Computed values

- wurtzite CdTe (space group P63mc), (10-10) surface, 15.8 Å film: MS2 E_vac − E_CBM 4.00 eV; vs experiment: CdTe (cubic, F-43m): electron affinity 4.28 eV
- (110) S2Sn surface (space group I-42d, no. 122), 13.6 Å film: DFT (r2SCAN) E_vac − E_CBM 4.86 eV; vs experiment: S2Sn (P-3m1): electron affinity 4.2 eV
- antifluorite Rb2Se (space group Fm-3m), (111) surface, 13.8 Å film: DFT-PBE E_vac − E_CBM 1.31 eV
- (11-20) AlGaNP surface (space group P3m1, no. 156), 7.0 Å film: DFT-PBE E_vac − E_CBM 4.27 eV
- (10-10) InN3Sc2 surface (space group P-3m1, no. 164), 11.1 Å film: DFT (r2SCAN) E_vac − E_CBM 3.27 eV
- GeHfO4 (space group P63mc), (10-10) surface, 5.2 Å film: SCAN E_vac − E_CBM 4.43 eV
- (100) BaS3Se surface (space group P21/m, no. 11), 21.7 Å film: HSE06@PBE E_vac − E_CBM 3.39 eV
- S3Sb4Se3 (space group Pmc21, no. 26), sheet, 2 layers: rev-vdW-DF2 (remark: doubtful) E_vac − E_CBM 4.66 eV